DFT results

La4 N3(10-1) (space group No. 12) | r2SCAN+rVV10 | E_surf 0.99 J/m²
Ba6 Ga4 O15 Y2(100) (space group No. 13) | r2SCAN meta-GGA (remark: perhaps lowered by a distortion) | E_surf 0.98 J/m²
Al1 As1 Ga2 Se3(010) (space group No. 8) | r2SCAN meta-GGA | E_surf 0.50 J/m²
Ba2 Nb1 Np1 O6(11-1) (space group No. 12) | r2SCAN meta-GGA | E_surf 0.92 J/m²